Computed values

## interstitial O in amorphous In-Ga-Zn-O with an In:Ga:Zn atomic ratio of 1:3:6, site that at defect charge 0 hosts a peroxo group, with two O–Zn bonds of 1.96 and 1.98 Å from one O and two of 2.01 and 2.07 Å from the other
HSE06 (relaxed in HSE06) results
remark: a learned potential made the glass; not checked against measurements, and a related check on crystals missed; the RPA puts such levels lower in energy; one site in one model; includes a lasting rearrangement of the glass
(0/2-) CTL below the CBM: 1.17 eV

## N_O in low-density a-InGaZnO4 (4.75 g/cm³), O site, original bond lengths 1.86 Å (Ga) and 1.96, 2.00, 2.07 Å (Zn)
DFT-HSE06 results
remark: a learned potential made the glass; not checked against measurements, and a related check on crystals missed; a single hole may be bound too weakly; one site in one model
(1+/0) CTL below the CBM: 1.44 eV
(0/1-) CTL below the CBM: 1.09 eV
(1+/0) CTL above the VBM: 0.80 eV
(0/1-) CTL above the VBM: 1.15 eV

## F on O's site in amorphous In-Ga-Zn oxide (In:Ga:Zn = 2:1:1), at an O site originally bonded to Zn at 1.97 Å, In at 2.16 Å, In at 2.18 Å, In at 2.26 Å
HSE06 (relaxed in HSE06) results
remark: a learned potential made the glass; not checked against measurements; one site in one model
(1+/1-) CTL below the CBM: -0.70 eV

## peroxide defect (q = +2) formed by hole self-trapping in amorphous In-Ga oxide with In:Ga = 1:1, on atoms within a few Å of an O site at the VBM, initially bonded to Ga (1.87 Å), In (2.04 Å) and In (2.23 Å)
DFT-HSE06 results
remark: a learned potential made the glass; not checked against measurements, and a related check on crystals missed; one site in one model
(2+/0) CTL below the CBM: 1.14 eV
(2+/0) CTL above the VBM: 1.45 eV

## nitrogen substituting for oxygen in amorphous indium gallium zinc oxide (In:Ga:Zn = 1:3:2), O site, defect-free cell: d(O–Ga) = 1.84, 2.01 Å, d(O–Zn) = 1.98, 2.16 Å
HISS results
remark: a learned potential made the glass; not checked against measurements, and a related check on crystals missed; one site in one model
(1+/1-) CTL below the CBM: 1.39 eV
(1+/1-) CTL above the VBM: 2.44 eV

## N on O's site in amorphous Ga-Zn oxide (Ga:Zn = 1:5), at an O site originally bonded to Ga at 1.82 Å, Zn at 1.94 Å, Zn at 2.07 Å, Zn at 2.11 Å
HSE06 (relaxed in HSE06) results
remark: a learned potential made the glass; not checked against measurements, and a related check on crystals missed; the RPA puts such levels lower in energy; one site in one model; includes a lasting rearrangement of the glass
(1+/1-) CTL below the CBM: 0.91 eV

## interstitial H in amorphous In-Ga-Zn oxide (In:Ga:Zn = 1:4:1), mean over samples
DD-PBE0 results
remark: a learned potential made the glass; not checked against measurements
E_CBM − ε(+1/-1) for the lowest-energy site at each q (hydride only at q = -1): -0.01 eV

## N dopant at the O site of amorphous In-Ga-O with cation ratio In:Ga = 3:1, first shell of the O site before the defect is introduced: Ga at 1.82 Å, In at 2.23 and 2.24 Å
DD-PBE0 results
remark: a learned potential made the glass; not checked against measurements, and a related check on crystals missed; one site in one model
(1+/1-) CTL below the CBM: 0.79 eV
(1+/1-) CTL above the VBM: 2.21 eV

## a-In-Zn-O (In:Zn = 1:3) containing an O_i defect, at a site where it rests at charge 0 as a peroxide ion, with O bonded to Zn at 1.94 Å, In at 2.17 Å, and O bonded to Zn at 1.98 Å, In at 2.24 Å, In at 2.63 Å
HISS results
remark: a learned potential made the glass; not checked against measurements, and a related check on crystals missed; a single hole may be bound too weakly; one site in one model
(0/1-) CTL below the CBM: 0.55 eV
(0/1-) CTL above the VBM: 2.47 eV

## interstitial O in amorphous In-Ga-Zn-O with an In:Ga:Zn atomic ratio of 1:2:1, at a site where it rests at charge 0 as a peroxide ion, with O bonded to Zn at 2.04 Å, Zn at 2.04 Å, Zn at 2.05 Å, and O bonded to Ga at 2.01 Å, In at 2.20 Å
DD-PBE0 results
remark: a learned potential made the glass; not checked against measurements, and a related check on crystals missed; one site in one model; includes a lasting rearrangement of the glass
(0/2-) CTL below the CBM: 1.58 eV
(0/2-) CTL above the VBM: 2.19 eV

## F on O's site in amorphous In-Ga-Zn oxide (In:Ga:Zn = 3:1:1), at an O site originally bonded to Ga at 2.00 Å, In at 2.19 Å, In at 2.32 Å, In at 2.34 Å
HISS results
remark: a learned potential made the glass; not checked against measurements; one site in one model
(1+/1-) CTL below the CBM: -0.50 eV

## a-Ga-Zn-O (Ga:Zn = 1:1) containing an H_i defect, realization no. 7 of the 162-atom cell
DFT-HSE06 results
remark: a learned potential made the glass; not checked against measurements; the RPA puts such levels lower in energy
E_CBM − ε(+1/-1) for the lowest-energy site at each q (hydride only at q = -1): -0.22 eV
CTL (+1/-1) depth from the CBM, most stable site at each charge: -0.22 eV

## N dopant at the O site of amorphous In-Ga-O with cation ratio In:Ga = 1:2, original local environment of the O site: 2 Ga at 1.85 and 2.21 Å, 2 In at 2.12 and 2.19 Å
HISS results
remark: a learned potential made the glass; not checked against measurements, and a related check on crystals missed; a single hole may be bound too weakly; one site in one model; a lower form of another sort isn't counted
(1+/0) CTL below the CBM: 0.39 eV
(0/1-) CTL below the CBM: 3.49 eV
(1+/0) CTL above the VBM: 3.49 eV
(0/1-) CTL above the VBM: 0.39 eV

## intact O2 molecule in the interstitial space of amorphous In–Ga–Zn oxide (In/Ga/Zn = 3/2/1), site by a void, relaxed structure for q = 0: triplet O2, zero metal coordination on each O
DFT-r2SCAN results
remark: a learned potential made the glass; not checked against measurements, and a related check on crystals missed; one site in one model
(0/2-) CTL below the CBM: 0.10 eV
(0/1-) CTL below the CBM: 0.38 eV
(1-/2-) CTL below the CBM: -0.18 eV

## Ni adatom on free-standing monolayer h-BN
r2SCAN+rVV10+SOC results
remark: the conduction band edge is a weakly bound state; such values missed their lab check
(1+/0) CTL below the CBM: 4.26 eV
(0/1-) CTL below the CBM: 1.10 eV